Simulation summary

| crystal | system | functional | remark | Eb(O) at constant q = +2 (vs. free O atom, Eb > 0 means bound) [eV] |
|---|---|---|---|---|
| ordinary Si–Si bond with additional O in the vicinity of the interface of SiO₂ with (001) silicon (model 3) | 1.6 Å into the Si from interface 1 | DFT-HSE06 | one site in one model; the defect moves or rebonds away from this site; not checked against measurements | 7.23 |